We ran PBEsol (partly with r2SCAN force constants) + T-matrix and Boltzmann transport on a Ni interstitial defect in monoclinic gallium(III) oxide (charge +2, 2 unpaired electrons, no free-carrier scattering, 1e20 defects/cm³, averaged over directions) (remark: the same calculation in r2SCAN missed its lab check on dopants that give free carriers; the defect's scattering is probably a little low; leaves out scattering by the defect's spin or reorientation) and found that its phonon heat conductivity at a temperature of 200 K is 18.9 W/m-K, its phonon heat conductivity at a temperature of 400 K is 9.85 W/m-K and its phonon heat conductivity at a temperature of 600 K is 6.82 W/m-K.